[r²SCAN] Pd2Si [I4/mmm]: calculated band gap = 0.00 eV [expt.: Pd2Si (P-62m): band gap = 0 eV (a metal, no gap)]
[r²SCAN] Al2Nb [I4/mmm], at 3 GPa: electronic density of states near the Fermi level (within about 0.2 eV) = 0.593 states/eV per atom, mean magnitude of the group velocity on the Fermi surface = 5.350 10⁵ m/s
[GGA-PBE] In2GaAlP4 [P3m1]: average volume per atom = 23.6 Å^3/atom
[GGA-PBE] ZrTaSi2 [P21/m], -0.8% uniaxial strain along [001]: average volume per atom = 16.4 Å^3/atom
[r²SCAN] beta-Y2Si2O7 [C2/m], +3% uniaxial strain along [001], other dimensions held: electron effective mass m* = 0.52 m_e
[GGA-PBEsol] Zn6S5Se [P3m1], -1% biaxial strain in the (0001) plane: lattice parameter a = 3.776 Å, cell parameter along the c axis = 18.86 Å, mass density = 4.504 g cm⁻³, average nearest-neighbor distance = 2.318 Å, minimum first-shell coordination distance d_min of Se = 2.380 Å, longest Se–X distance (X = first-shell neighbor) = 2.433 Å
[GGA-PBEsol] ordered W0.5Mo0.5S2, sheet, +2% uniaxial strain in its plane, at right angles to a shortest lattice vector: in-plane transverse strain = -0.405 %
[GGA-PBEsol] SnSeTe, sheet, on the lattice of MoSeTe: electronic density of states near the Fermi level (within about 0.2 eV) = 0.364 states/eV per atom
[rev-vdW-DF2] In2ClI [Amm2]: lattice parameter a = 4.688 Å, lattice parameter b = 4.676 Å, cell parameter along the c axis = 12.30 Å, mass density = 4.827 g cm⁻³, average nearest-neighbor distance = 3.017 Å
[MS2] Bi2AgS3Br [P21/m], +2.4% uniaxial strain along [100]: electron effective mass m* = 0.28 m_e
[GGA-PBE] wurtzite BP [P63mc], +1% biaxial strain in the (0001) plane, other dimensions held: harmonic mean of the directional hole effective masses = 0.358 m_e, elastic strain energy = 2.858 meV/atom, mean in-plane stress σ_∥ (positive = tensile) = 4.406 GPa
[GGA-PBEsol] Hf3BaO6 [P4/mmm] (remark: doubtful: the cells may be in different spin or electronic states, so their differences needn't come from the stated change): electronic density of states near the Fermi level (within about 0.2 eV) = 0.499 states/eV per atom
[GGA-PBEsol] HfSe2, sheet: lattice parameter a = 3.617 Å, average nearest-neighbor distance = 2.676 Å, distance between the outermost atomic planes = 3.347 Å, minimum first-shell coordination distance d_min of Se = 2.676 Å, longest Se–X distance (X = first-shell neighbor) = 2.676 Å
[PET-OMat-S (machine-learned potential)] ordered GaAs0.75Sb0.25 [Cm]: average volume per atom = 25.3 Å^3/atom
[r2SCAN+rVV10] TaNbP2 [Cm]: average volume per atom = 15.9 Å^3/atom
[PBE+D3(BJ)] ZrHf2S6 [C2/m]: harmonic mean of the directional hole effective masses = 0.639 m_e